Computed values

## Al8Co4Sc (space group No. 139), (110)-plane biaxial strain: -1.6%
PET-OMat-S (machine-learned potential) results
strain energy: 5.993 meV per atom
average in-plane stress (tensile positive): -4.483 GPa

## zinc-blende ZnSe (space group No. 216), +3% biaxial strain in (001), no Poisson relaxation
HSE06@PBE results
calculated E_g^dir: 2.033 eV
lab value: ZnSe (F-43m): band gap 2.7 eV (p-type)

## Ge4SSe2Te (space group No. 6)
DFT-LDA results
remark: doubtful: it includes the strain energy of another functional's geometry
formation energy from the elements: -0.16 eV atom⁻¹

## MoCoSi4 (space group No. 65)
DFT (PBEsol) results
average volume per atom: 12.7 Å³/atom

## alpha-MgCl2 (space group R-3m), +2% biaxial strain in the (0001) plane
PBE+D3(BJ) results
strain energy: 4.454 meV per atom
average in-plane stress (tensile positive): 1.602 GPa

## BiTl3Cl6 (space group No. 225)
r2SCAN meta-GGA results
average volume per atom: 36.0 Å³/atom

## InSbSeTe2, isolated sheet, same cell size and shape as BiSbSeTe2
DFT-LDA results
remark: doubtful
electron work function: 5.19 eV

## Hf2ZrS4Se2 (space group No. 156), +1% biaxial strain in (0001), no Poisson relaxation
PBE+D3(BJ) results
reciprocal of the direction-averaged inverse hole effective mass: 0.315 m_e
strain energy: 1.995 meV per atom
average in-plane stress (tensile positive): 1.546 GPa

## CuSbC2O6 (space group No. 148)
DFT (PBEsol) results
a-axis lattice constant: 4.884 Å
unit-cell parameter c: 16.05 Å
density ρ: 4.588 g cm⁻³
mean NN distance: 1.491 Å
shortest Sb–neighbor distance in the first coordination shell: 2.324 Å
d_max from Sb to its first coordination shell: 2.324 Å

## Pd3Co (space group No. 194), external pressure of 4 GPa
DFT (PBEsol) results
average DOS within approximately ±0.2 eV of the Fermi level: 1.366 states/eV per atom
spin polarisation in the vicinity of the Fermi level: -72.84 %
maximum local spin moment: 2.055 Bohr magnetons
enthalpy with the P4/mmm phase taken as zero: -68.50 meV per atom
lab value: Pd3Co (phase not stated) at ambient pressure: ordered moment 2 μB (for Co, neutron diffraction)

## CrMo2Sc (space group No. 10)
DFT (PBE) results
average volume per atom: 15.8 Å³/atom

## Sn3GeSi2N8 (space group No. 6)
RPBE results
remark: doubtful: it includes the strain energy of another functional's geometry
formation energy from the elements: 0.17 eV atom⁻¹

## Pt2Ru2GeSi3 (space group Pm), +1.5% biaxial strain in the (001) plane
r2SCAN meta-GGA results
strain energy: 6.409 meV per atom
average in-plane stress (tensile positive): 4.670 GPa

## AlIn4As5 (space group No. 160)
DFT (PBEsol) results
average volume per atom: 27.1 Å³/atom

## Ti2CS2 (space group No. 139), same cell size and shape as Hf2CS2
PBE+D3(BJ) results
remark: doubtful
average DOS within approximately ±0.2 eV of the Fermi level: 0.381 states/eV per atom

## ZnCo6GeC2 (space group No. 123), +1.6% biaxial strain in (001), no Poisson relaxation
DFT (PBE) results
average DOS within approximately ±0.2 eV of the Fermi level: 0.610 states/eV per atom

## Zn4MgO5 (space group No. 119), (100)-plane biaxial strain: -3%
SevenNet-0 (machine-learned potential) results
strain energy: 13.84 meV per atom
average in-plane stress (tensile positive): -5.891 GPa

## In4PAs3 (space group Pc)
GFN1-xTB (tight binding) results
remark: without LO-TO splitting
highest-frequency Γ mode without LO–TO splitting: 329 cm-1

## AlB2N3 (space group No. 38)
DFT-LDA results
remark: doubtful
reciprocal of the direction-averaged inverse hole effective mass: 1.060 m_e

## AlBiO3 (space group No. 160), (0001)-plane biaxial strain: +1.2%
r2SCAN meta-GGA results
strain energy: 3.489 meV per atom
average in-plane stress (tensile positive): 4.473 GPa

## TiCrAgS4 (space group No. 10), same cell size and shape as AgCrHfS4
DFT (PBEsol) results
mean NN distance: 2.453 Å
mean Ti-site bond distance (CN = 6): 2.444 Å

## MoCdLa2O6 (space group No. 148), -3% biaxial strain in (0001), no Poisson relaxation
DFT (PBEsol) results
mean NN distance: 2.065 Å
shortest La–neighbor distance in the first coordination shell: 2.296 Å
d_max from La to its first coordination shell: 2.296 Å

## VWAs2Cl2 (space group No. 187), external pressure of 2 GPa
PBE+D3(BJ) results
average volume per atom: 16.8 Å³/atom

## Bi2Sn6AuNi (space group No. 5)
MACE-MPA-0 (machine-learned potential) results
formation energy from the elements: -0.06 eV atom⁻¹

## CuSn3O4 (space group No. 99), -2.4% biaxial strain in (100), no Poisson relaxation
PBE+D3(BJ) results
net magnetic moment μ: 0.10 μ_B/atom

## SrCaTi2O6 (space group P4mm)
r2SCAN meta-GGA results
average volume per atom: 11.8 Å³/atom

## Sn2Si4CGe5 (space group No. 1), +3% shear, axes [001] and [010]
r2SCAN meta-GGA results
mean NN distance: 2.269 Å
shortest Sn–neighbor distance in the first coordination shell: 2.348 Å
d_max from Sn to its first coordination shell: 2.570 Å

## MoW (space group No. 166), external pressure of 6 GPa
r2SCAN+SOC results
calculated band gap E_g: 0.00 eV

## Hg3MgGe2Se8 (space group No. 5), +1.6% biaxial strain in (001), no Poisson relaxation
PET-OMat-S (machine-learned potential) results
strain energy: 2.886 meV per atom
average in-plane stress (tensile positive): 0.978 GPa

## GeSi3 (space group No. 156)
WC results
average volume per atom: 20.7 Å³/atom

## CoBiS3 (space group No. 99), under uniaxial strain of -1% in the [001] direction
DFT (PBE) results
average DOS within approximately ±0.2 eV of the Fermi level: 0.805 states/eV per atom

## InCoNi (space group No. 194)
RPBE results
remark: doubtful
average volume per atom: 15.0 Å³/atom